First-principles data

Q: What does r2SCAN+rVV10 give for a shorted capacitor of polar (Pca21) ZrO2 (111) between Ti(0001) electrodes (6 cation planes thick, hcp Ti strained to fit the film, single domain, polarization counted from cubic fluorite, planes counted from the interface that the polarization points away from) (remark: not checked against measurements; the electrode is strained by up to 7.4%; an electrode reconstructed; an interface reacted)?
A: The mean cation Bader charge q_Bader in cation plane 1 is 2.40 e, the mean cation Bader charge q_Bader in cation plane 2 is 2.67 e, the mean cation Bader charge q_Bader in cation plane 3 is 2.68 e, the mean cation Bader charge q_Bader in cation plane 4 is 2.68 e, the mean cation Bader charge q_Bader in cation plane 5 is 2.67 e and the mean cation Bader charge q_Bader in cation plane 6 is 2.05 e.

Task: estimate the r2SCAN+rVV10 result for a shorted metal-ferroelectric-metal structure of Pca2_1 Hf₀.₅Zr₀.₅O₂(001) with Ru(0001) as top and bottom electrodes (8 cation planes thick, ordered alloy, hcp Ru strained to fit the film, abrupt single-domain model, polarization counted from cubic fluorite, polarized from bottom to top, with one O vacancy in the outermost layer at the bottom interface, one per 79 Å², neutral cell, planes counted from the interface that the polarization points away from) (remark: not checked against measurements; the electrode is strained by up to 5.9%).
Answer: mean cation Bader charge q_Bader in cation plane 1 2.54 e, mean cation Bader charge q_Bader in cation plane 2 2.67 e, mean cation Bader charge q_Bader in cation plane 3 2.67 e, mean cation Bader charge q_Bader in cation plane 4 2.67 e, mean cation Bader charge q_Bader in cation plane 5 2.67 e and mean cation Bader charge q_Bader in cation plane 6 2.67 e

Task: estimate the r2SCAN+rVV10 result for the TiN/o-Hf₀.₅Zr₀.₅O₂/TiN stack in short circuit ((001)-oriented Pca2_1 film, Ti-terminated (111) electrodes) (8 cation planes thick, ordered alloy, at -2% biaxial strain, rock-salt TiN strained to fit the film, abrupt single-domain model, polarization counted from cubic fluorite, planes counted from the interface that the polarization points away from) (remark: not checked against measurements).
Answer: mean cation Bader charge q_Bader in cation plane 1 2.24 e, mean cation Bader charge q_Bader in cation plane 2 2.66 e, mean cation Bader charge q_Bader in cation plane 3 2.66 e, mean cation Bader charge q_Bader in cation plane 4 2.67 e, mean cation Bader charge q_Bader in cation plane 5 2.66 e and mean cation Bader charge q_Bader in cation plane 6 2.66 e

Q: What does r2SCAN+rVV10 give for a shorted metal-ferroelectric-metal structure of Pca2_1 Hf₀.₅Zr₀.₅O₂(001) with W(110) as top and bottom electrodes (8 cation planes thick, ordered alloy, bcc W strained to fit the film, abrupt single-domain model, polarization counted from cubic fluorite, with 1/2 O removed and 1/2 F added for each outermost cation at its top interface, polarized away from the top interface, planes counted from the interface that the polarization points away from) (remark: not checked against measurements)?
A: The mean cation Bader charge q_Bader in cation plane 1 is 2.46 e, the mean cation Bader charge q_Bader in cation plane 2 is 2.67 e, the mean cation Bader charge q_Bader in cation plane 3 is 2.67 e, the mean cation Bader charge q_Bader in cation plane 4 is 2.67 e, the mean cation Bader charge q_Bader in cation plane 5 is 2.67 e and the mean cation Bader charge q_Bader in cation plane 6 is 2.67 e.

Task: estimate the r2SCAN+rVV10 result for (0001)-oriented wurtzite Al₀.₆₇Sc₀.₃₃N between short-circuited (001)-oriented TiN electrodes (8 cation planes thick, ordered alloy with zigzag chains of the rarer cation, rock-salt TiN strained to fit the film, abrupt single-domain model, planes counted from the interface that the polarization points away from) (remark: not checked against measurements; the electrode is strained by up to 5.6%).
Answer: mean cation Bader charge q_Bader in cation plane 1 2.21 e, mean cation Bader charge q_Bader in cation plane 2 2.22 e, mean cation Bader charge q_Bader in cation plane 3 2.22 e, mean cation Bader charge q_Bader in cation plane 4 2.23 e, mean cation Bader charge q_Bader in cation plane 5 2.23 e and mean cation Bader charge q_Bader in cation plane 6 2.22 e

Q: What does r2SCAN+rVV10 give for a Pca2_1 Hf₀.₅Zr₀.₅O₂(001) ferroelectric capacitor with RhAl(110) top and bottom electrodes in short circuit (8 cation planes thick, ordered alloy, CsCl-type RhAl strained to fit the film, abrupt single-domain model, polarization counted from cubic fluorite, polarized from bottom to top, with one O vacancy in the outermost layer at the bottom interface, one per 79 Å², neutral cell, planes counted from the interface that the polarization points away from) (remark: not checked against measurements)?
A: The mean cation Bader charge q_Bader in cation plane 1 is 2.49 e, the mean cation Bader charge q_Bader in cation plane 2 is 2.67 e, the mean cation Bader charge q_Bader in cation plane 3 is 2.67 e, the mean cation Bader charge q_Bader in cation plane 4 is 2.67 e, the mean cation Bader charge q_Bader in cation plane 5 is 2.67 e and the mean cation Bader charge q_Bader in cation plane 6 is 2.67 e.

Q: What does r2SCAN+rVV10 give for a short-circuited metal-ferroelectric-metal capacitor of P4mm BaTiO₃(001) with RuO₂-terminated SrRuO₃(001) as the metal (17 cation planes thick, ending in BaO, cubic perovskite SrRuO3 strained to fit the film, abrupt single-domain model, with Pb in place of all the outermost cations at its top interface, polarized away from the top interface, planes counted from the interface that the polarization points away from) (remark: not checked against measurements)?
A: The mean cation Bader charge q_Bader in cation plane 1 is 1.45 e, the mean cation Bader charge q_Bader in cation plane 2 is 2.30 e, the mean cation Bader charge q_Bader in cation plane 3 is 1.56 e, the mean cation Bader charge q_Bader in cation plane 4 is 2.30 e, the mean cation Bader charge q_Bader in cation plane 5 is 1.56 e and the mean cation Bader charge q_Bader in cation plane 6 is 2.30 e.